Q: What does DFT (r2SCAN) give for CsCl-type YIr?
A: The spin moment at the Ir site is 0.22 μB.